WC-type niobium mononitride, +2% biaxial (0001) strain at constant perpendicular cell length
functional: GGA-PBEsol
mean density of states in a window of roughly ±0.2 eV centred on EF: 0.129 states/eV per atom
E_strained − E_unstrained: 20.51 meV/atom
mean in-plane stress σ∥ (positive = tensile): 15.03 GPa

B2 CoFe in Pm-3m
functional: GGA-PBE
mean density of states in a window of roughly ±0.2 eV centred on EF: 0.724 states/eV per atom
⟨vF⟩: 3.818 10⁵ m/s
spin polarization around the Fermi energy: -56.62 %
largest local magnetic moment (spin contribution): 2.780 μB
experimental value: ordered moment = 2.9 μB (for Fe)